Simulation summary

crystal	symmetry	system	method	vacuum work function [eV]
NbW4	C2/m	(110) surface, 8.5 Å film	SCAN+rVV10	4.56